Calculated properties

| Compound | Case | Method | Remark | Result |
|---|---|---|---|---|
| an O vacancy with 2 N in place of 2 O beside it near the interface of amorphous Al2O3 on amorphous InGaZnO4 | 0.4 Å into the amorphous Al2O3 from interface 2 | HSE06 | one site in one model; the defect moves or rebonds away from this site; this method missed its lab check | isotropic part of the 14N hyperfine tensor at the atom with the largest spin, charge state +1 25.0 MHz |
| O vacancy next to 2 substitutional N on 2 neighboring O sites, near the interface of amorphous HfO2 on amorphous In2O3 | 5.4 Å from interface 1 on the amorphous HfO2 side | HSE06 | one site in one model; this method missed its lab check | isotropic part of the 14N hyperfine tensor at the atom with the largest spin, charge state +1 45.1 MHz |
| near-interfacial V_O with a neighboring 2 O → 2 N substitution in the a-SiO2/a-InGaZnO4 stack (model 2) | 1.3 Å from interface 2 on the amorphous InGaZnO4 side | HSE06 | one site in one model; this method missed its lab check | isotropic part of the 14N hyperfine tensor at the atom with the largest spin, charge state +2 16.8 MHz |
| Ga vacancy near the interface of Al2O3 on GaN(0001) | in GaN, 0.8 Å from interface 1 (GaN (0001), Ga face, against Al2O3), 3 N + 1 O neighbours | HSE06 | one site in one model; the defect moves or rebonds away from this site; this method missed its lab check | isotropic part of the 14N hyperfine tensor at the atom with the largest spin, charge state +2 20.3 MHz |